DFT results

clean (10-10) surface of AlN, neutral Y atom on Al's site, cell cross-section 1.23 nm² parallel to the surface
functional: ωB97M-V//r²SCAN+rVV10
remark: r2SCAN+rVV10 missed its lab check
segregation energy from the sixth atomic layer to the top atomic layer (negative if favourable): -2.36 eV
segregation energy from the sixth atomic layer to the second atomic layer (negative if favourable): -0.38 eV
segregation energy from the sixth atomic layer to the fourth atomic layer (negative if favourable): -0.09 eV

clean GaAs(110) under −3.0% biaxial strain, neutral Sb atom on As's site, cell cross-section 1.27 nm² parallel to the surface
functional: HSE06-D3(BJ)//r²SCAN+rVV10
remark: r2SCAN+rVV10 missed its lab check
segregation energy from the sixth atomic layer to the top atomic layer (negative if favourable): -0.43 eV
segregation energy from the sixth atomic layer to the second atomic layer (negative if favourable): -0.08 eV
segregation energy from the sixth atomic layer to the third atomic layer (negative if favourable): -0.11 eV
segregation energy from the sixth atomic layer to the fourth atomic layer (negative if favourable): -0.01 eV

clean (110) surface of GaP, neutral Si atom on Ga's site, cell cross-section 1.25 nm² parallel to the surface
functional: RPBE//r²SCAN+rVV10
remark: r2SCAN+rVV10 missed its lab check
segregation energy from the sixth atomic layer to the top atomic layer (negative if favourable): -0.66 eV
segregation energy from the sixth atomic layer to the second atomic layer (negative if favourable): -0.50 eV
segregation energy from the sixth atomic layer to the third atomic layer (negative if favourable): -0.38 eV
segregation energy from the sixth atomic layer to the fourth atomic layer (negative if favourable): -0.23 eV

clean (110) surface of AlSb, neutral As atom on Sb's site, cell cross-section 1.61 nm² parallel to the surface
functional: RPBE//r²SCAN+rVV10
remark: r2SCAN+rVV10 missed its lab check
segregation energy from the sixth atomic layer to the top atomic layer (negative if favourable): 0.13 eV
segregation energy from the sixth atomic layer to the second atomic layer (negative if favourable): -0.03 eV
segregation energy from the sixth atomic layer to the third atomic layer (negative if favourable): 0.06 eV
segregation energy from the sixth atomic layer to the fourth atomic layer (negative if favourable): -0.01 eV

Cl-covered Si(110), neutral S atom on Si's site, 1.25 nm² cell
functional: rev-vdW-DF2//r²SCAN+rVV10
remark: r2SCAN+rVV10 missed its lab check; includes a rearrangement of the surface; includes the strain of a crowded layer; other bonds change too; the dopant has lost some of that site's bonds
segregation energy from the sixth atomic layer to the top atomic layer (negative if favourable): -0.51 eV

clean (110) surface of InP, neutral Se atom on P's site, cell cross-section 1.47 nm² parallel to the surface
functional: HSE06-D3(BJ)//r²SCAN+rVV10
remark: r2SCAN+rVV10 missed its lab check; its electronic state is in doubt
segregation energy from the sixth atomic layer to the top atomic layer (negative if favourable): -1.23 eV
segregation energy from the sixth atomic layer to the second atomic layer (negative if favourable): -0.59 eV
segregation energy from the sixth atomic layer to the third atomic layer (negative if favourable): -0.40 eV
segregation energy from the sixth atomic layer to the fourth atomic layer (negative if favourable): -0.26 eV

hydrogen-passivated germanium (110) surface, neutral In atom on Ge's site, cell cross-section 1.36 nm² parallel to the surface
functional: r²SCAN+rVV10
remark: this method missed its lab check
segregation energy from the sixth atomic layer to the top atomic layer (negative if favourable): 0.12 eV
segregation energy from the sixth atomic layer to the second atomic layer (negative if favourable): -0.04 eV
segregation energy from the sixth atomic layer to the third atomic layer (negative if favourable): 0.01 eV
segregation energy from the sixth atomic layer to the fourth atomic layer (negative if favourable): -0.02 eV
segregation energy from the sixth atomic layer to the top atomic layer, with that site's H gone to the gas as ½ H2 (negative if favourable): -0.20 eV

clean (110) surface of InAs, neutral Zn atom on In's site, cell cross-section 1.57 nm² parallel to the surface
functional: rev-vdW-DF2//r²SCAN+rVV10
remark: r2SCAN+rVV10 missed its lab check
segregation energy from the sixth atomic layer to the top atomic layer (negative if favourable): 0.15 eV
segregation energy from the sixth atomic layer to the second atomic layer (negative if favourable): 0.12 eV
segregation energy from the sixth atomic layer to the third atomic layer (negative if favourable): 0.02 eV
segregation energy from the sixth atomic layer to the fourth atomic layer (negative if favourable): 0.00 eV